{"compound": "rhombohedral ZnPS₃", "space_group": "R3̄, #148", "method": "r²SCAN+rVV10", "V/N [A^3/atom]": 20}